tetragonal PdNiGe [P4/nmm, tetragonal] was studied in DFT-r2SCAN, where its mean linear thermal expansion (1000 K) equals 13.0 ppm/K and its mean linear thermal expansion (1300 K) equals 13.0 ppm/K.
6H-perovskite Ir2YBa3O9 was studied in DFT-r2SCAN (remark: may be too low, without LO-TO splitting), where its highest phonon frequency equals 788 cm-1.